| Formula | Symmetry | Case | Theory | Ionization energy [eV] |
|---|---|---|---|---|
| Al3In2Sb5(0 1 0) slab | #44 | 11.1 Å film | r2SCAN+rVV10 | 4.94 |
| BaIn2Te4 | P4/nbm | (101) surface, 13.6 Å film | DFT (LDA) | 5.45 |